Compound, Space group, Case, Functional, Remark, Result
Ba₂Pt, #166, -, DFT (PBEsol), -, "bulk resistivity × MFP, directional mean 37.61 10⁻¹⁶ Ω m²; (ρλ)_ab 37.86 10⁻¹⁶ Ω m²; (ρλ)_c 37.13 10⁻¹⁶ Ω m²; Hill-averaged Poisson ratio 0.297; isotropic aggregate VP 1.994 km/s; transverse acoustic velocity vT in polycrystalline form 1.072 km/s"
Ta3MoW4, P4/mmm, -, DFT (PBEsol), without LO-TO splitting, highest-frequency Γ mode without LO–TO splitting 255 1/cm
NiCu₆Zn, #123, -, MACE-MPA-0 (machine-learned potential), without LO-TO splitting, highest-frequency Γ mode without LO–TO splitting 235 1/cm
Hf₂ZrTa₃Cr₆, #65, -, r2SCAN meta-GGA, -, volume per atom 16 A^3/atom
Cu₃MoAs₂, #115, -, PET-OMat-S (machine-learned potential), -, lowest zone-centre optic mode frequency (negative when imaginary) 59.55 1/cm
stannite Cu2HgGeTe4, I-42m, -, PET-OMAD-S (machine-learned potential), -, lowest zone-centre optic mode frequency (negative when imaginary) 31.79 1/cm
Mg2PtAg, P4/mmm, -, HSE06 hybrid DFT, -, lowest zone-centre optic mode frequency (negative when imaginary) 83.26 1/cm
cubic SnTe, -, +2% strain applied along the [110] axis, BLYP, -, total energy per atom referenced to zero strain 2.098 meV per atom; uniaxial stress σ (positive in tension) 0.935 GPa
L12 TiPt3, Pm-3m, -, DFT-LDA, -, electronic DOS in a window of about ±0.2 eV centered on the Fermi energy 0.431 states/eV per atom; avg. Fermi velocity vF 2.617 10⁵ m/s
AuAgIn₃Sn, #25, pressurized to 1.5 GPa, HISS, -, electronic DOS in a window of about ±0.2 eV centered on the Fermi energy 0.268 states/eV per atom
V₆NiPt, #200, -, HSE06 hybrid DFT, without LO-TO splitting, highest-frequency Γ mode without LO–TO splitting 294 1/cm
Pd4Zn2GaSn, P4/mmm, -, PET-OMAD-S (machine-learned potential), -, shear modulus (VRH average) 32.20 GPa; VRH-averaged elastic modulus E 89.96 GPa; elastic modulus C11 208.9 GPa; elastic modulus C12 87.00 GPa; elastic modulus C13 138.5 GPa; elastic modulus C33 160.7 GPa
Pd, #225, "+1.5% (111) biaxial strain, out-of-plane dimension fixed", MEAM (force field), -, total energy per atom referenced to zero strain 8.438 meV per atom; average in-plane stress (tensile positive) 5.827 GPa
BaAu2Sn2, P21/m, -, PET-OMat-S (machine-learned potential), without LO-TO splitting, highest-frequency Γ mode without LO–TO splitting 138 1/cm
NbNi₂Cu, #123, lattice parameters set to NbIr₂Cu values, HISS, doubtful; without LO-TO splitting, highest-frequency Γ mode without LO–TO splitting 212 1/cm
InAlBP₃, #8, -, PET-OMAD-S (machine-learned potential), -, "shear modulus (VRH average) 48.42 GPa; VRH-averaged elastic modulus E 123.5 GPa; Hill-averaged Poisson ratio 0.275; hardness (Vickers, empirical estimate) 7.311 GPa; isotropic aggregate VP 6.495 km/s; transverse acoustic velocity vT in polycrystalline form 3.617 km/s"
Fr4ZnAsP, R3m, -, DFT (PBEsol), doubtful, mean high-frequency relative permittivity 6.153; polarization-averaged long-wavelength refractive index 2.481
Li₂RbPS₄, #121, -, r2SCAN meta-GGA, -, volume per atom 23 A^3/atom
MgZr₃C, #221, -, DFT (PBEsol), -, electronic DOS in a window of about ±0.2 eV centered on the Fermi energy 0.550 states/eV per atom; shear modulus (VRH average) 85.45 GPa; VRH-averaged elastic modulus E 209.3 GPa; elastic modulus C11 269.8 GPa; elastic modulus C12 55.17 GPa; elastic modulus C44 73.35 GPa
Rb₂VI₃F, #71, lattice parameters set to K₂VI₃F values, HSE06 hybrid DFT, -, calculated band gap 2.8 eV
Al₃B₂P₃As₂, #160, under biaxial strain of -0.75% in the (0001) plane, HSE06 hybrid DFT, -, "calculated direct gap Eg,dir 1.383 eV; total energy per atom referenced to zero strain 1.325 meV per atom; average in-plane stress (tensile positive) -1.619 GPa"
Cs₄ZnSb₂, #166, -, DFT (PBEsol), -, electron band mass 0.26 m_0
TiTaC, #109, -, HSE06 hybrid DFT, -, electronic DOS in a window of about ±0.4 eV centered on the Fermi energy 0.414 states/eV per atom
Hf₂MnVPt₄, #65, -, BLYP+SOC, -, calculated band gap 0.0 eV